Simulation summary

formula & system & functional & remark & result \\
\hline
loss of one N atom from adsorbed N$_2$O to the Ir(111) surface, leaving NO* and N*, at a chlorine precoverage of 7.8 atoms per nm² & supercell area of 1.03 nm² & rev-vdW-DF2 & this method missed its lab check on clean surfaces' barriers; the layer rearranges into a higher form than its reference, and a lower one may exist; the search may have missed a lower arrangement of the layer; an earlier saddle may be higher & activation barrier for the back reaction starting from separately adsorbed products 1.40 eV \\
elementary step CH$_2$CHCH$_2$* → CH$_2$CHCH* + H* on δ-phase Ni$_2$Si(100) in the b < a < c axis setting (Ni termination) with Si pre-adsorbed at 11.5 per nm² & supercell area of 1.05 nm² & rev-vdW-DF2 & this method missed its lab check on clean surfaces' barriers; the surface itself rearranges; the layer rearranges into a higher form than its reference, and a lower one may exist; the barrier may be too high, as the path starts above the reactants' lowest state & activation barrier for the back reaction starting from separately adsorbed products 1.19 eV \\
reaction Al(CH3)3* → Al(CH3)2* + CH3* on Al-terminated RuAl(100) precovered with 1.9 chd per nm² & 1.61 nm² cell, chd: 1,3-cyclohexadiene & rev-vdW-DF2 & this method missed its lab check on clean surfaces' barriers; the program warned about an electronic state & activation barrier for the back reaction starting from separately adsorbed products 0.68 eV \\
reaction OH* → H* + O* on Si-terminated tetragonal WSi$_2$(112) precovered with 14.5 O per nm² & supercell area of 1.24 nm² & rev-vdW-DF2 & this method missed its lab check on clean surfaces' barriers; the surface itself rearranges; the layer rearranges into a lower form than its reference; the layer rearranges into a higher form than its reference, and a lower one may exist; the layer has a lower arrangement that the search missed; may include a further rebuilding of the surface & activation barrier for the back reaction starting from separately adsorbed products 2.02 eV \\
reaction Si2H6* → SiH3SiH2* + H* on Si-terminated IrSi(011) (axes b < a < c) precovered with 2.5 CH2CHCH2 per nm² & supercell area of 1.57 nm² & optB88-vdW//rev-vdW-DF2 & the same calculation in rev-vdW-DF2 missed its lab check on clean surfaces' barriers; the saddle has no imaginary mode on a rigid slab; the saddle is mainly another motion than the bond's breaking & activation barrier for the back reaction starting from separately adsorbed products 1.90 eV; energy of the activated complex relative to the reactant in the gas phase -0.29 eV \\
reaction SiH3CH3* → CH3* + SiH3* on Si-terminated NbSi2(10-12) precovered with 7.8 CH3 per nm² & supercell area of 1.53 nm² & RPBE//rev-vdW-DF2 & the surface itself rearranges; the layer rearranges into a higher form than its reference, and a lower one may exist; the barrier may be far too high, as the path may not begin at the reactant's lowest pose; may include a further rebuilding of the surface; only an estimate, as no saddle converged & activation barrier for the back reaction starting from separately adsorbed products 1.19 eV \\
reaction SiH4* → SiH3* + H* on Si-terminated tetragonal MoSi2(112) precovered with 3.6 (Cp) per nm² & supercell area of 1.65 nm² & optB88-vdW//rev-vdW-DF2 & the same calculation in rev-vdW-DF2 missed its lab check on clean surfaces' barriers; the layer rearranges into a higher form than its reference, and a lower one may exist; the barrier may be too high, as the path starts above the reactants' lowest state; the search may have missed a lower arrangement of the layer & activation barrier for the back reaction starting from separately adsorbed products 1.17 eV \\
the reaction MoO* → Mo* + O* on Si-terminated Mo3Si(110) precovered with 14.8 Si per nm² & 1.35 nm² cell & rev-vdW-DF2 & this method missed its lab check on clean surfaces' barriers; the surface itself rearranges; the layer has a lower arrangement that the search missed; the barrier may be too high, as the path starts above the reactants' lowest state; the saddle has no imaginary mode on a rigid slab; a lower path, on which other bonds change too, may exist & activation barrier for the back reaction starting from separately adsorbed products 1.34 eV \\
reaction NiCl$_2$* + Si* → NiCl* + SiCl* on Si-terminated NiSi$_2$(111) precovered with 15.6 Si per nm² & supercell area of 1.15 nm² & rev-vdW-DF2 & this method missed its lab check on clean surfaces' barriers; an adsorbed state may be short-lived; the surface itself rearranges; a lower path, on which other bonds change too, may exist; the path may rise further; only an estimate, as no saddle converged & activation barrier for the back reaction starting from separately adsorbed products 0.97 eV \\
SiH$_4$* dissociation into SiH$_3$* + H* on the Ru(10-15) surface at an acac coverage of 1.8 nm⁻² & 1.69 nm² cell, acac: acetylacetonate & RPBE//rev-vdW-DF2 & - & activation barrier for the back reaction starting from separately adsorbed products 0.21 eV; energy of the activated complex relative to the reactant in the gas phase -2.03 eV \\
the reaction SiH3Cl* → SiH3* + Cl* on Co/Si-terminated CoSi(100) precovered with 3.4 CO per nm² & 1.17 nm² cell & r2SCAN+rVV10//rev-vdW-DF2 & the same calculation in rev-vdW-DF2 missed its lab check on clean surfaces' barriers; the barrier may be too high, as the path starts above the reactants' lowest state; the slab's lower magnetic state isn't used & activation barrier for the back reaction starting from separately adsorbed products 0.69 eV; energy of the activated complex relative to the reactant in the gas phase -1.43 eV \\
H$_2$* → 2 H* on Me-amd-precovered Rh(111) (2.5 Me-amd nm⁻²) & 1.57 nm² cell, Me-amd: N,N'-dimethylacetamidinate & r2SCAN+rVV10//rev-vdW-DF2 & the same calculation in rev-vdW-DF2 missed its lab check on clean surfaces' barriers; the slab's lower magnetic state isn't used & activation barrier for the back reaction starting from separately adsorbed products 0.72 eV; energy of the activated complex relative to the reactant in the gas phase -0.52 eV \\
elementary step SiHCl$_3$* → SiHCl$_2$* + Cl* on NiSi(111) (Ni/Si termination) precovered with 6.9 Cl nm⁻² & supercell area of 1.16 nm² & RPBE//rev-vdW-DF2 & the layer rearranges into a higher form than its reference, and a lower one may exist & activation barrier for the back reaction starting from separately adsorbed products 1.50 eV; energy of the activated complex relative to the reactant in the gas phase 3.06 eV \\
Si$_3$H$_8$* → SiH$_3$SiH$_2$* + SiH$_3$* on C54-TiSi$_2$(111) (Si-terminated) with 1.7 C$_6$H$_6$/nm² preadsorbed & supercell area of 1.82 nm² & optB88-vdW//rev-vdW-DF2 & the same calculation in rev-vdW-DF2 missed its lab check on clean surfaces' barriers & activation barrier for the back reaction starting from separately adsorbed products 1.40 eV; energy of the activated complex relative to the reactant in the gas phase 0.18 eV \\
reaction RuCl* → Ru* + Cl* on Ru/Si-terminated CsCl-type RuSi(110) precovered with 14.4 Si per nm² & supercell area of 0.97 nm² & r2SCAN+rVV10//rev-vdW-DF2 & the same calculation in rev-vdW-DF2 missed its lab check on clean surfaces' barriers; the surface itself rearranges & activation barrier for the back reaction starting from separately adsorbed products 0.30 eV; transition-state energy relative to that on the clean surface, both referenced to the gas phase -2.37 eV \\
the reaction C2H4* → 2 CH2* on Si-terminated PtSi(011) (axes b < a < c) precovered with 15.8 Si per nm² & 1.58 nm² cell & RPBE//rev-vdW-DF2 & the barrier may be too high, as the path starts above the reactants' lowest state; the surface itself rearranges; the search may have missed a lower arrangement of the layer & activation barrier for the back reaction starting from separately adsorbed products 2.17 eV; energy of the activated complex relative to the reactant in the gas phase 1.24 eV; transition-state energy relative to that on the clean surface, both referenced to the gas phase 0.22 eV \\